DFT results

r2SCAN + spin-orbit coupling run on YCuS2 [Pnma, no. 62] finished: undoped Seebeck coefficient with scattering by density of states (900 K) = -376 μV/K